Calculated properties

Compound  System  Theory  Remark  Result
CCCHC(CF)O* → CCCHC(C)O* + F*, Al/Cu-terminated θ-CuAl<sub>2</sub>(101)  -  harmonic transition-state theory on r²SCAN+rVV10//rev-vdW-DF2  the same calculation in rev-vdW-DF2 missed its lab check on barriers; the surface itself rearranges  log10 of the forward rate constant in s⁻¹ (200 °C) 4.0; log10 of the forward rate constant in s⁻¹ (300 °C) 5.5; log10 of the forward rate constant in s⁻¹ (400 °C) 6.5; log10 of the backward rate constant in s⁻¹ (300 °C, per site at unit coverages) -13.5
reaction Ru(EtCp)(dmpd)* → Ru(dmpd)* + (EtCp)* on Ru(10-15) precovered with 1.2 (EtCp) per nm²  1.69 nm² cell, dmpd: 2,4-dimethylpentadienyl  harmonic transition-state theory on r²SCAN+rVV10//rev-vdW-DF2  the same calculation in rev-vdW-DF2 missed its lab check on clean surfaces' barriers; the barrier may be far too high, as the path may not begin at the reactant's lowest pose; the saddle is mainly another motion than the bond's breaking; may be too fast, as any rise to the separated fragments isn't counted  log10 of the forward rate constant in s⁻¹ (200 °C) 0.9; log10 of the forward rate constant in s⁻¹ (300 °C) 2.7; log10 of the forward rate constant in s⁻¹ (400 °C) 4.0; log10 of the reaction probability per collision from the gas (300 °C, if the layer doesn't block it) 0.0
Cu(CH<sub>3</sub>C(CH<sub>2</sub>)CH<sub>3</sub>)* → Cu* + CH<sub>3</sub>C(CH<sub>2</sub>)CH<sub>3</sub>* at the Al/Cu-terminated η2-CuAl(001) surface, with axes labelled so that b < c < a  -  harmonic transition-state theory on r²SCAN+rVV10//rev-vdW-DF2  the same calculation in rev-vdW-DF2 missed its lab check on barriers  log10 of the forward rate constant in s⁻¹ (200 °C) 1.0; log10 of the forward rate constant in s⁻¹ (300 °C) 3.1; log10 of the forward rate constant in s⁻¹ (400 °C) 4.6; log10 of the backward rate constant in s⁻¹ (300 °C, per site at unit coverages) 5.8
the reaction Ir(EtCp)(cod)* → Ir(cyclo[C(CHCH3)CHCHCHCH])(cod)* + H* on Ir(211) precovered with 7.7 CO per nm²  1.82 nm² cell, cod: 1,5-cyclooctadiene  harmonic transition-state theory on optB88-vdW//rev-vdW-DF2  the same calculation in rev-vdW-DF2 missed its lab check on clean surfaces' barriers; may be too fast, as any rise to the separated fragments isn't counted  log10 of the forward rate constant in s⁻¹ (200 °C) 7.0; log10 of the forward rate constant in s⁻¹ (300 °C) 8.0; log10 of the forward rate constant in s⁻¹ (400 °C) 8.7
the reaction CH2CCHCO* → CHCCHCO* + H* on Al/Ru-terminated RuAl(110)  -  harmonic transition-state theory on r²SCAN+rVV10//rev-vdW-DF2  the same calculation in rev-vdW-DF2 missed its lab check on barriers; the slab's lower magnetic state isn't used  log10 of the forward rate constant in s⁻¹ (200 °C) 13.0; log10 of the forward rate constant in s⁻¹ (300 °C) 13.1; log10 of the forward rate constant in s⁻¹ (400 °C) 13.1; log10 of the backward rate constant in s⁻¹ (300 °C, per site at unit coverages) 6.1
elementary step Al(C<sub>2</sub>H<sub>5</sub>)<sub>3</sub>* → Al(C<sub>2</sub>H<sub>5</sub>)<sub>2</sub>* + C<sub>2</sub>H<sub>5</sub>* on Al<sub>3</sub>Sc(111) (Al/Sc termination) precovered with 2.5 Cp per nm²  2.03 nm² cell  harmonic transition-state theory on r²SCAN+rVV10//rev-vdW-DF2  the same calculation in rev-vdW-DF2 missed its lab check on clean surfaces' barriers; the surface itself rearranges; may be too fast, as any rise to the separated fragments isn't counted  log10 of the forward rate constant in s⁻¹ (200 °C) 8.8; log10 of the forward rate constant in s⁻¹ (300 °C) 9.4; log10 of the forward rate constant in s⁻¹ (400 °C) 9.9
decomposition of chemisorbed or physisorbed Hf(NH<sub>2</sub>)Br<sub>2</sub> to surface-bound Hf(NH<sub>2</sub>)Br and Br on Hf/N-terminated HfN(100)  -  harmonic transition-state theory on RPBE//rev-vdW-DF2  -  log10 of the forward rate constant in s⁻¹ (200 °C) 10.3; log10 of the forward rate constant in s⁻¹ (300 °C) 10.7; log10 of the forward rate constant in s⁻¹ (400 °C) 10.9; log10 of the backward rate constant in s⁻¹ (300 °C, per site at unit coverages) 8.3
the reaction cyclo[CCHCHCHCHCH]* → cyclo[CCCHCHCHCH]* + H* on Rh(100)  -  harmonic transition-state theory on optB88-vdW//rev-vdW-DF2  the same calculation in rev-vdW-DF2 missed its lab check on barriers  log10 of the forward rate constant in s⁻¹ (200 °C) 9.2; log10 of the forward rate constant in s⁻¹ (300 °C) 9.9; log10 of the forward rate constant in s⁻¹ (400 °C) 10.5; log10 of the backward rate constant in s⁻¹ (300 °C, per site at unit coverages) 7.9
the reaction Al(CH3CH(CH2)CH3)2Cl* → Al(CH3CH(CH2)CH3)Cl* + CH3CH(CH2)CH3* on Al-terminated D023-ZrAl3(110)  -  harmonic transition-state theory on RPBE//rev-vdW-DF2  no saddle, as the path falls straight to the products  log10 of the forward rate constant in s⁻¹ (200 °C) 13.0; log10 of the forward rate constant in s⁻¹ (300 °C) 13.0; log10 of the forward rate constant in s⁻¹ (400 °C) 13.0; log10 of the backward rate constant in s⁻¹ (300 °C, per site at unit coverages) 7.0; log10 of the reaction probability per collision from the gas (300 °C) -5.0
the reaction Hf(cyclo[CCHCHCHCH])(N(CH3)2)3* → Hf(N(CH3)2)3* + cyclo[CCHCHCHCH]* on Si-terminated HfSi(210) (axes b < c < a)  -  harmonic transition-state theory on rev-vdW-DF2  this method missed its lab check on barriers; an adsorbate's ring lies on the surface, and has nearly left its metal  log10 of the forward rate constant in s⁻¹ (200 °C) 2.2; log10 of the forward rate constant in s⁻¹ (300 °C) 3.8; log10 of the forward rate constant in s⁻¹ (400 °C) 5.0
reaction cyclo[CH(SiCl<sub>2</sub>)CHCHCHCH]* → cyclo[CH(SiCl)CHCHCHCH]* + Cl* on Mo/Si-terminated tetragonal MoSi<sub>2</sub>(110)  -  harmonic transition-state theory on r²SCAN+rVV10//rev-vdW-DF2  the same calculation in rev-vdW-DF2 missed its lab check on barriers  log10 of the forward rate constant in s⁻¹ (200 °C) 11.9; log10 of the forward rate constant in s⁻¹ (300 °C) 12.0; log10 of the forward rate constant in s⁻¹ (400 °C) 12.1; log10 of the backward rate constant in s⁻¹ (300 °C, per site at unit coverages) 11.2
elementary step MoF<sub>6</sub>* → MoF<sub>5</sub>* + F* on Al-covered Mo(321) with 5.4 preadsorbed Al atoms per nm²  1.11 nm² cell  harmonic transition-state theory on r²SCAN+rVV10//rev-vdW-DF2  the same calculation in rev-vdW-DF2 missed its lab check on clean surfaces' barriers; may be too fast, as any rise to the separated fragments isn't counted  log10 of the forward rate constant in s⁻¹ (200 °C) 13.0; log10 of the forward rate constant in s⁻¹ (300 °C) 13.1; log10 of the forward rate constant in s⁻¹ (400 °C) 13.1; log10 of the reaction probability per collision from the gas (300 °C) 0.0
cyclo[CCHCHCHCH]* → CHCHCHCCH* on the Al-terminated (100) slab of NiAl  -  harmonic transition-state theory on RPBE//rev-vdW-DF2  -  log10 of the forward rate constant in s⁻¹ (200 °C) -2.4; log10 of the forward rate constant in s⁻¹ (300 °C) 0.3; log10 of the forward rate constant in s⁻¹ (400 °C) 2.2; log10 of the backward rate constant in s⁻¹ (300 °C) -2.6
Co(CH<sub>2</sub>CHCH<sub>2</sub>)(CO)<sub>3</sub>* → Co(CH<sub>2</sub>CHCH<sub>2</sub>)(CO)<sub>2</sub>* + CO* on the Co/Si-terminated CoSi(100) surface with 20.5 preadsorbed Co atoms/nm²  1.56 nm² cell  harmonic transition-state theory on RPBE//rev-vdW-DF2  may include the slab's own magnetism; an adsorbed state may be short-lived; it may split as it lands; the barrier may be far too high, as the top wasn't joined to the reactant; no saddle, as the path falls straight to the products; may be too fast, as any rise to the separated fragments isn't counted  log10 of the forward rate constant in s⁻¹ (200 °C) 11.1; log10 of the forward rate constant in s⁻¹ (300 °C) 11.5; log10 of the forward rate constant in s⁻¹ (400 °C) 11.8
SiH<sub>2</sub>Cl<sub>2</sub>* → SiH<sub>2</sub>Cl* + Cl* step on CsCl-type RuSi(110) with Ru/Si termination and a PF<sub>3</sub> precoverage of 3.1 nm⁻²  0.97 nm² cell  harmonic transition-state theory on RPBE//rev-vdW-DF2  it may split as it lands; the barrier may be too high, as the path starts above the reactants' lowest state  log10 of the forward rate constant in s⁻¹ (200 °C) 1.4; log10 of the forward rate constant in s⁻¹ (300 °C) 3.4; log10 of the forward rate constant in s⁻¹ (400 °C) 4.7
elementary reaction SiH<sub>2</sub>I<sub>2</sub>* → SiHI<sub>2</sub>* + H* on the Si-terminated (111) surface of C54-phase TiSi<sub>2</sub> at a preadsorbed I coverage of 5.9 nm⁻²  1.36 nm² cell  harmonic transition-state theory on r²SCAN+rVV10//rev-vdW-DF2  the same calculation in rev-vdW-DF2 missed its lab check on clean surfaces' barriers; the layer has a lower arrangement that the search missed; the surface itself rearranges; only an estimate, as no saddle converged  log10 of the forward rate constant in s⁻¹ (200 °C) -1.8; log10 of the forward rate constant in s⁻¹ (300 °C) 0.6; log10 of the forward rate constant in s⁻¹ (400 °C) 2.3; log10 of the reaction probability per collision from the gas (300 °C, if the layer doesn't block it) -12.2